First-principles data

Task: estimate the DFT (r2SCAN) result for Ti3Ir2Ga (P4/mmm).
Answer: reflectance (450 nm) 56 %, reflectance (550 nm) 56 %, reflectance (633 nm) 53 % and reflectance (650 nm) 53 %

Q: What does DFT (r2SCAN) give for orthorhombic Ba2Pt3Zn5 (Ibam, no. 72)?
A: The reflectance (450 nm) is 52 %, the reflectance (550 nm) is 59 %, the reflectance (633 nm) is 61 % and the reflectance (650 nm) is 61 %.

Q: What does DFT (r2SCAN) give for monoclinic Ag5AsS5 (C2/m, no. 12)?
A: The reflectance (450 nm) is 34 %, the reflectance (550 nm) is 38 %, the reflectance (633 nm) is 30 % and the reflectance (650 nm) is 31 %.

Task: estimate the DFT (r2SCAN) result for tetragonal NbV2Mo3 (P4/mmm, no. 123).
Answer: reflectance (450 nm) 57 %, reflectance (550 nm) 61 %, reflectance (633 nm) 60 % and reflectance (650 nm) 60 %

Task: estimate the DFT (r2SCAN) result for SrAg2GaSn (Imm2).
Answer: reflectance (450 nm) 60 %, reflectance (550 nm) 57 %, reflectance (633 nm) 54 % and reflectance (650 nm) 54 %

Q: What does DFT (r2SCAN) give for cubic ScMgIr4 (F-43m, no. 216)?
A: The reflectance (450 nm) is 68 %, the reflectance (550 nm) is 73 %, the reflectance (633 nm) is 67 % and the reflectance (650 nm) is 65 %.

Task: estimate the DFT (r2SCAN) result for Fe4CoRh3 (P4/mmm).
Answer: reflectance (450 nm) 58 %, reflectance (550 nm) 53 %, reflectance (633 nm) 53 % and reflectance (650 nm) 54 %

Q: What does DFT (r2SCAN) give for tetragonal Ca2PdCu3Ga4 (P-4m2, no. 115)?
A: The reflectance (450 nm) is 67 %, the reflectance (550 nm) is 76 %, the reflectance (633 nm) is 76 % and the reflectance (650 nm) is 76 %.

Q: What does DFT (r2SCAN) give for orthorhombic PdGeSe (Pca21, no. 29)?
A: The reflectance (450 nm) is 54 %, the reflectance (550 nm) is 56 %, the reflectance (633 nm) is 56 % and the reflectance (650 nm) is 55 %.

Task: estimate the DFT (r2SCAN) result for tetragonal NbV5Sb2 (P-4m2, no. 115).
Answer: reflectance (450 nm) 59 %, reflectance (550 nm) 60 %, reflectance (633 nm) 62 % and reflectance (650 nm) 62 %

Q: What does r²SCAN+rVV10 give for tetragonal Zr2SiAsSe2 (P-4m2, no. 115)?
A: The reflectance (450 nm) is 45 %, the reflectance (550 nm) is 44 %, the reflectance (633 nm) is 43 % and the reflectance (650 nm) is 44 %.

Q: What does DFT (r2SCAN) give for monoclinic MgSc3Zr2N6 (C2/m, no. 12)?
A: The reflectance (450 nm) is 27 %, the reflectance (550 nm) is 18 %, the reflectance (633 nm) is 12 % and the reflectance (650 nm) is 11 %.